Q: What does r²SCAN give for Pd4CuZn3 (I4/mmm, No. 139)?
A: The absorptive part of the interband relative permittivity at 0.5 eV is 31, the absorptive part of the interband relative permittivity at 0.75 eV is 30, the absorptive part of the interband relative permittivity at 1 eV is 23, the absorptive part of the interband relative permittivity at 1.25 eV is 17, the absorptive part of the interband relative permittivity at 1.5 eV is 16 and the absorptive part of the interband relative permittivity at 2 eV is 14.

Q: What does r²SCAN give for LaY2Al (P4/mmm, No. 123)?
A: The absorptive part of the interband relative permittivity at 3 eV is 13 and the absorptive part of the interband relative permittivity at 5 eV is 3.8.